Computed values

Task: estimate the DFT-LDA result for KSr2O6I (R-3) (biaxially strained by +0.75% in the (11-20) plane) (remark: doubtful: the cells may differ in a second way, such as a distortion that only some of them made, so their differences needn't come from the stated change).
Answer: strain energy Es -2.099 meV atom⁻¹ and mean in-plane normal stress in the tension-positive convention 0.077 GPa

Q: What does PET-OMat-S (machine-learned potential) give for intermetallic TiCu2Al (Fm-3m) (uniaxial [110] strain of +1.5%)?
A: The strain energy Es is 1.353 meV atom⁻¹ and the σ (uniaxial, tension positive) is 2.175 GPa.

Task: estimate the PET-OMat-S+D3(BJ) (machine-learned potential) result for 2H-tin disulfide (P-3m1) (uniaxial [11-20] strain of -0.8%).
Answer: strain energy Es 0.560 meV atom⁻¹ and σ (uniaxial, tension positive) -1.011 GPa

Task: estimate the MACE-MPA-0 (machine-learned potential) result for NaCl-type cadmium sulfide (uniaxial [111] strain of +0.5%).
Answer: strain energy Es 0.128 meV atom⁻¹ and σ (uniaxial, tension positive) 0.396 GPa

Task: estimate the vdW-DF3-opt2 result for HfSnPtSe6 (R3) (-2.4% biaxial strain in the (0001) plane).
Answer: strain energy Es 10.19 meV atom⁻¹ and mean in-plane normal stress in the tension-positive convention -2.637 GPa

Task: estimate the LAK result for silicon-III (biaxially strained by -1% in the (111) plane).
Answer: strain energy Es 2.617 meV atom⁻¹ and mean in-plane normal stress in the tension-positive convention -2.216 GPa

Q: What does MACE-MPA-0+D3(BJ) (machine-learned potential) give for α-mercury sulfide (biaxially strained by -4.5% in the (10-10) plane)?
A: The strain energy Es is 18.15 meV atom⁻¹ and the mean in-plane normal stress in the tension-positive convention is -2.896 GPa.

Q: What does DFT-LDA give for CuAu-type copper indium sulfide (+1% equibiaxial strain in (001), other strain components zero)?
A: The strain energy Es is 2.195 meV atom⁻¹ and the mean in-plane normal stress in the tension-positive convention is 1.665 GPa.

Q: What does r2SCAN+rVV10 give for β-PbO (Pbcm) (-1% biaxial strain in the (100) plane)?
A: The strain energy Es is 1.343 meV atom⁻¹ and the mean in-plane normal stress in the tension-positive convention is -1.140 GPa.

Task: estimate the DFT (PBEsol) result for zinc sulfide (ZnS) (P3m1) (biaxially strained by +2% in the (11-20) plane).
Answer: strain energy Es 6.764 meV atom⁻¹ and mean in-plane normal stress in the tension-positive convention 2.795 GPa

Task: estimate the DFT-LDA result for AgCd2AlTe4 (I-42m) (+3% biaxial strain in the (001) plane).
Answer: strain energy Es 7.697 meV atom⁻¹ and mean in-plane normal stress in the tension-positive convention 1.335 GPa

Q: What does PET-OMAD-S (machine-learned potential) give for dicobalt nitride (Co2N) (Pnnm) (under +1.8% shear between [001] and [100])?
A: The strain energy Es is 0.842 meV atom⁻¹ and the shear stress is 1.717 GPa.

Q: What does PET-OMat-S+D3(BJ) (machine-learned potential) give for MgTa2O6 (P42/mnm) (+3% biaxial strain in the (001) plane, other dimensions held)?
A: The strain energy Es is 24.28 meV atom⁻¹ and the mean in-plane normal stress in the tension-positive convention is 10.44 GPa.

Q: What does PET-OMat-S (machine-learned potential) give for MgAgAs-type TiPtGe (+2% strain along [001], no Poisson relaxation)?
A: The strain energy Es is 4.299 meV atom⁻¹ and the σ (uniaxial, tension positive) is 3.723 GPa.

Q: What does DFT (r2SCAN) give for Zn2Cd3SSe4 (Imm2) (+1.5% biaxial strain in the (001) plane)?
A: The strain energy Es is 1.966 meV atom⁻¹ and the mean in-plane normal stress in the tension-positive convention is 0.809 GPa.

Task: estimate the DFT (PBEsol) result for ordered Hf0.25Zr0.5Ti0.25O2 (P-42m) (biaxially strained by +0.5% in the (100) plane).
Answer: strain energy Es 0.722 meV atom⁻¹ and mean in-plane normal stress in the tension-positive convention 2.142 GPa

Task: estimate the PET-OMat-S (machine-learned potential) result for TiTa3Si2 (titanium tantalum silicide) (Fmm2) (biaxially strained by +1% in the (001) plane).
Answer: strain energy Es 3.452 meV atom⁻¹ and mean in-plane normal stress in the tension-positive convention 3.420 GPa

Q: What does PBEsol+D3 give for LaFClI (R3m) (biaxially strained by +1.5% in the (0001) plane)?
A: The strain energy Es is 4.737 meV atom⁻¹ and the mean in-plane normal stress in the tension-positive convention is 1.928 GPa.

Q: What does OFR2 give for ScGaAlN3 (scandium gallium aluminum nitride) (P3m1) (uniaxial [1-100] strain of +0.5%)?
A: The strain energy Es is 0.266 meV atom⁻¹ and the σ (uniaxial, tension positive) is 1.876 GPa.

Task: estimate the TM result for Rb2TlInO4 (rubidium thallium indium oxide) (P2/m) (biaxially strained by -2% in the (010) plane).
Answer: strain energy Es 6.928 meV atom⁻¹ and mean in-plane normal stress in the tension-positive convention -3.240 GPa

Q: What does vdW-DF2 give for hexagonal indium nitride (uniaxial [11-20] strain of -0.8%)?
A: The strain energy Es is 0.512 meV atom⁻¹ and the σ (uniaxial, tension positive) is -1.094 GPa.

Q: What does DFT (PBEsol) give for Ca2HgF6 (calcium mercury fluoride) (Immm) (biaxially strained by -2.4% in the (001) plane)?
A: The strain energy Es is 6.730 meV atom⁻¹ and the mean in-plane normal stress in the tension-positive convention is -3.400 GPa.

Task: estimate the DFT-LDA result for ordered Hg0.5Mg0.5Se0.75Te0.25 (P-4m2) (+1.6% equibiaxial strain in (100), other strain components zero).
Answer: strain energy Es 4.788 meV atom⁻¹ and mean in-plane normal stress in the tension-positive convention 1.670 GPa

Task: estimate the DFT (r2SCAN) result for zincblende magnesium telluride (uniaxial [110] strain of +2%).
Answer: strain energy Es 1.556 meV atom⁻¹ and σ (uniaxial, tension positive) 0.739 GPa